Calculated properties

Os4BaSb12 skutterudite (at the r2SCAN equilibrium geometry) was studied in PBEsol, where its ballistic-limit conductance per cross-sectional area, current crossing the (001) plane equals 0.220 ×10¹⁵ S/m², its ballistic-limit conductance per cross-sectional area, current crossing the (110) plane equals 0.227 ×10¹⁵ S/m² and its ballistic-limit conductance per cross-sectional area, current crossing the (111) plane equals 0.230 ×10¹⁵ S/m².
V3B2 [P4/mbm] was studied in TASK (remark: not checked against measurements), where its ballistic-limit conductance per cross-sectional area, current crossing the (001) plane equals 0.691 ×10¹⁵ S/m², its ballistic-limit conductance per cross-sectional area, current crossing the (100) plane equals 0.488 ×10¹⁵ S/m², its ballistic-limit conductance per cross-sectional area, current crossing the (110) plane equals 0.477 ×10¹⁵ S/m², its ballistic-limit conductance per cross-sectional area, current crossing the (101) plane equals 0.630 ×10¹⁵ S/m², its ballistic-limit conductance per cross-sectional area, current crossing the (111) plane equals 0.591 ×10¹⁵ S/m² and its ⟨G/A⟩ in the ballistic limit, averaged over all plane normals equals 0.539 ×10¹⁵ S/m².
Within LAK, AlAu2 [Pnma] (at the r2SCAN equilibrium geometry, lattice constants ordered b < a < c) is found to have a ballistic-limit conductance per cross-sectional area, current crossing the (001) plane of 0.386 ×10¹⁵ S/m², a ballistic-limit conductance per cross-sectional area, current crossing the (100) plane of 0.513 ×10¹⁵ S/m², a ballistic-limit conductance per cross-sectional area, current crossing the (010) plane of 0.580 ×10¹⁵ S/m², a ballistic-limit conductance per cross-sectional area, current crossing the (110) plane of 0.555 ×10¹⁵ S/m², a ballistic-limit conductance per cross-sectional area, current crossing the (101) plane of 0.472 ×10¹⁵ S/m² and a ballistic-limit conductance per cross-sectional area, current crossing the (011) plane of 0.558 ×10¹⁵ S/m².
Within r2SCAN, Li2AgSn2 [I41/amd] (r2SCAN structure) is found to have a ballistic-limit conductance per cross-sectional area, current crossing the (001) plane of 0.264 ×10¹⁵ S/m², a ballistic-limit conductance per cross-sectional area, current crossing the (100) plane of 0.371 ×10¹⁵ S/m², a ballistic-limit conductance per cross-sectional area, current crossing the (110) plane of 0.353 ×10¹⁵ S/m², a ballistic-limit conductance per cross-sectional area, current crossing the (101) plane of 0.371 ×10¹⁵ S/m² and a ballistic-limit conductance per cross-sectional area, current crossing the (111) plane of 0.352 ×10¹⁵ S/m².
Within r2SCAN, Sn2Nb [Fddd] (relaxed using the r2SCAN functional, a the shortest axis and c the longest) is found to have a ballistic-limit conductance per cross-sectional area, current crossing the (001) plane of 0.303 ×10¹⁵ S/m², a ballistic-limit conductance per cross-sectional area, current crossing the (100) plane of 0.347 ×10¹⁵ S/m², a ballistic-limit conductance per cross-sectional area, current crossing the (010) plane of 0.401 ×10¹⁵ S/m², a ballistic-limit conductance per cross-sectional area, current crossing the (110) plane of 0.371 ×10¹⁵ S/m², a ballistic-limit conductance per cross-sectional area, current crossing the (101) plane of 0.344 ×10¹⁵ S/m² and a ballistic-limit conductance per cross-sectional area, current crossing the (011) plane of 0.396 ×10¹⁵ S/m².
Within r2SCAN with spin–orbit coupling, L12 Ir3Zr (at the r2SCAN equilibrium geometry) is found to have a ballistic-limit conductance per cross-sectional area, current crossing the (001) plane of 0.859 ×10¹⁵ S/m², a ballistic-limit conductance per cross-sectional area, current crossing the (110) plane of 0.837 ×10¹⁵ S/m² and a ballistic-limit conductance per cross-sectional area, current crossing the (111) plane of 0.842 ×10¹⁵ S/m².
Within PBEsol, Bi4Cd3Ba2 [Cmce] (r2SCAN cell and atomic positions, with b > c > a) (remark: without dispersion, so weakly bound layers or chains may lie too far apart) is found to have a ballistic-limit conductance per cross-sectional area, current crossing the (111) plane of 0.251 ×10¹⁵ S/m².
Within PBEsol, PdLa [Cmcm] (r2SCAN cell and atomic positions, with b > c > a) is found to have a ballistic-limit conductance per cross-sectional area, current crossing the (111) plane of 0.645 ×10¹⁵ S/m².